Computed values

bare In₀.₅Ga₀.₅As(110) surface, Cl atom (bonded to Cl, and to Ga of the surface) of intact adsorbed Cl2, coverage 0.69 per nm² by r2SCAN+rVV10 (remark: the alloy is an ordered stand-in; at best metastable, as a reacted form is lower) -> Cl-Cl bond distance 2.32 angstrom, Cl–Ga bond length to the surface 2.36 angstrom, height h above the top non-H atom of the adsorbate-free slab 1.2 angstrom